Formula & Space group & Functional & Result \\
\hline
Pt2NiCuAl6 & P3m1, trigonal & SevenNet-0 (machine-learned potential) & lowest zone-center optical phonon frequency (negative if imaginary) 48.89 cm^-1 \\
CuSnSbSe3 & P21/m, monoclinic & DFT-PBEsol & lowest zone-center optical phonon frequency (negative if imaginary) 16.37 cm^-1 \\
FeNi6 & R-3, rhombohedral & MACE-MPA-0 (machine-learned potential) & lowest zone-center optical phonon frequency (negative if imaginary) 164.4 cm^-1 \\
Ca2MnBr6 & C2/m & rVV10 & lowest zone-center optical phonon frequency (negative if imaginary) 30.04 cm^-1 \\
CaIrSn3 & I4mm, tetragonal & DFT-PBEsol & lowest zone-center optical phonon frequency (negative if imaginary) 46.96 cm^-1 \\
SrAg3Ga2 & C2/m, monoclinic & DFT-PBEsol & lowest zone-center optical phonon frequency (negative if imaginary) 44.23 cm^-1 \\
FeCoPt & P-6m2, hexagonal & EAM (force field) & lowest zone-center optical phonon frequency (negative if imaginary) -137.0 cm^-1 \\
Y4Ru3Ni & I4/mmm, tetragonal & DFT-PBEsol & lowest zone-center optical phonon frequency (negative if imaginary) 96.73 cm^-1 \\
SrMg2PtIn & I4mm, tetragonal & PET-OMAD-S (machine-learned potential) & lowest zone-center optical phonon frequency (negative if imaginary) 68.66 cm^-1 \\
FeNi2 & Cmcm, orthorhombic & EAM (force field) & lowest zone-center optical phonon frequency (negative if imaginary) 211.6 cm^-1 \\
Fe3N2 & Pnma, orthorhombic & SevenNet-l3i5 (machine-learned potential) & lowest zone-center optical phonon frequency (negative if imaginary) 62.45 cm^-1 \\
RbK2NbO4 & I-42m & DFT-PBEsol & lowest zone-center optical phonon frequency (negative if imaginary) 63.11 cm^-1; average electronic part of the relative permittivity 2.622; direction-averaged n(0) 1.619; double refraction (ne − no) -0.021 \\
MgVN2 & R-3m, rhombohedral & DFT-PBEsol & lowest zone-center optical phonon frequency (negative if imaginary) 122.3 cm^-1 \\
MnHfSb2 & P-3m1 & PET-OMat-S (machine-learned potential) & lowest zone-center optical phonon frequency (negative if imaginary) 128.6 cm^-1 \\
BaIr8P4 & I4/m, tetragonal & DFT-PBEsol & lowest zone-center optical phonon frequency (negative if imaginary) 76.50 cm^-1 \\
YNi2CuGa4 & R-3m, rhombohedral & SevenNet-l3i5 (machine-learned potential) & lowest zone-center optical phonon frequency (negative if imaginary) 71.58 cm^-1 \\
Zr2Ti3Ge4 & P21/c, monoclinic & DFT-PBEsol & lowest zone-center optical phonon frequency (negative if imaginary) 112.6 cm^-1 \\
Sc3ZnGa3Ge2 & P-62m, hexagonal & DFT-PBEsol & lowest zone-center optical phonon frequency (negative if imaginary) 86.61 cm^-1 \\
TiMo2 & I4/mmm & DFT-PBEsol & lowest zone-center optical phonon frequency (negative if imaginary) 225.1 cm^-1 \\
Y5RhAu4 & P4/mmm, tetragonal & PET-OMAD-S (machine-learned potential) & lowest zone-center optical phonon frequency (negative if imaginary) 31.22 cm^-1 \\
LaScTiIr2 & I-4m2, tetragonal & MACE-MPA-0 (machine-learned potential) & lowest zone-center optical phonon frequency (negative if imaginary) 64.13 cm^-1 \\
LaZr8 & I4/mmm & DFT-PBEsol & lowest zone-center optical phonon frequency (negative if imaginary) 50.50 cm^-1 \\
Sr3As2 & Immm & DFT (LDA) & lowest zone-center optical phonon frequency (negative if imaginary) 67.73 cm^-1 \\
ordered BaSn0.5Ge0.5 & Amm2, orthorhombic & DFT (LDA) & lowest zone-center optical phonon frequency (negative if imaginary) 64.34 cm^-1 \\
Hf5TaFe4 & P4/mmm, tetragonal & DFT (r2SCAN) & lowest zone-center optical phonon frequency (negative if imaginary) 46.34 cm^-1 \\
Zr5Fe4Rh & P4/mmm, tetragonal & DFT-PBEsol & lowest zone-center optical phonon frequency (negative if imaginary) 45.37 cm^-1 \\
LaZrCu & Cmcm & DFT-PBEsol & lowest zone-center optical phonon frequency (negative if imaginary) 41.26 cm^-1 \\
ordered Mg0.2Hg0.8S0.2Te0.8 & Imm2, orthorhombic & PET-OMat-S (machine-learned potential) & lowest zone-center optical phonon frequency (negative if imaginary) 16.27 cm^-1 \\
NbNi4Al5 & P4/mmm, tetragonal & DFT-PBEsol & lowest zone-center optical phonon frequency (negative if imaginary) 90.94 cm^-1 \\
La2Zr3Zn2 & R3m, rhombohedral & DFT-PBEsol & lowest zone-center optical phonon frequency (negative if imaginary) 62.00 cm^-1 \\
GaB2As2Sb & Imm2, orthorhombic & PET-MAD-S 1.6 (machine-learned potential) & lowest zone-center optical phonon frequency (negative if imaginary) 96.10 cm^-1 \\
HfVO4 & C2/m, monoclinic & MACE-MPA-0 (machine-learned potential) & lowest zone-center optical phonon frequency (negative if imaginary) 76.25 cm^-1 \\